Computed values

[r2SCAN meta-GGA] regular Si-O bond near the interface of nitrided SiO2 on Si0.75Ge0.25(110) strained to Si, 0.0 Å into the amorphous SiO2 from interface 1, total charge 0, reaction: among the atoms of Si-O + H2, a step that breaks H-H and forms Si-H and O-H (remark: one path at one site in one model; a more direct path may be much lower; not checked against measurements): forward activation energy = 1.79 eV, reverse barrier = 0.55 eV